First-principles data

## beta-Si$_3$N$_4$, point defect N$_\text{i}$, spin magnetic moments of 1 and 0 μB in charge states +2 and +1, respectively
DD-r2SCAN results
remark: from an extrapolated curve; such barriers missed their lab check, and real ones can be far lower
ΔE$_b$ for hole capture, q = +1 (classical, from potential energy curves along the configuration coordinate): 0.16 eV
Marcus hole-capture barrier, q = +1: 0.07 eV

## the gas-phase dissociation Ge(OMe)2 → Ge(OMe) + OCH3
B2GP-PLYP-D3(BJ)//ωB97X-D3(BJ) results
remark: not checked against measurements
D_0: 4.00 eV